HSE06-D3(BJ)//r²SCAN+rVV10 with a ωB97M-V cluster correction gives the etch step (*Si)2(*SiH)Si(CH3) + HCl(g) → (*Si)2SiCl(CH3) + *SiH2 (HCl breaking the Si-Si dimer bond) on H/Si(100)-(2×1) with H-Si-Si-H dimers (lateral cell size: 1.18 nm²) (remark: not checked against measurements) an E_ads = E(surface + reactant) − E(surface) − E(reactant) of -0.14 eV and a reaction energy from separated reactants to product of -0.81 eV.